{"compound": "rhombohedral Zr₂VW", "space_group": "#166", "method": "DFT-PBEsol", "bulk elastic modulus [GPa]": 143}